Computed values

With r²SCAN, we obtain for cubic SnO in #225 (remark: doubtful: it includes the strain energy of another functional's geometry) an energy relative to the Cmce structure of 449.3 meV/atom.